[HSE06 (relaxed in HSE06) + transition-state theory with r²SCAN prefactors] a-In-Ga-Zn-O (In:Ga:Zn = 5:1:3) containing an H_i defect, 168-atom sample no. 4 (remark: a learned potential made the glass; the activation energy is too high, to judge by measurements): diffusion activation energy of the defect (charge state +1, 100–400 °C) = 1.02 eV, Arrhenius pre-exponential of the diffusivity as log10(D0 in cm²/s), q = +1, T = 100–400 °C = -3.2
[HSE06 + transition-state theory with r²SCAN prefactors] H at an interstitial site in a-Ga2O3, 180-atom sample no. 3 (remark: a learned potential made the glass; the activation energy is too high, to judge by measurements): diffusion activation energy of the defect (charge state +1, 100–400 °C) = 0.89 eV, Arrhenius pre-exponential of the diffusivity as log10(D0 in cm²/s), q = +1, T = 100–400 °C = -2.3
[HSE06 (relaxed in HSE06) + transition-state theory with r²SCAN prefactors] oxygen vacancy in amorphous indium–zinc oxide (In:Zn atomic ratio 1:2), 156-atom sample no. 5 (remark: a learned potential made the glass; not checked against measurements; corrected for the glass's own relaxation): diffusion activation energy of the defect (charge state +2, 100–400 °C) = 1.47 eV, Arrhenius pre-exponential of the diffusivity as log10(D0 in cm²/s), q = +2, T = 100–400 °C = 0.1
[DD-PBE0 + transition-state theory with r²SCAN prefactors] hydrogen interstitial defect in a-In-Ti-O, In/Ti = 5/1, 155-atom sample no. 4 (remark: a learned potential made the glass; the activation energy is too high, to judge by measurements on In-Ga-Zn oxides): diffusion activation energy of the defect (charge state +1, 100–400 °C) = 1.00 eV, Arrhenius pre-exponential of the diffusivity as log10(D0 in cm²/s), q = +1, T = 100–400 °C = -1.5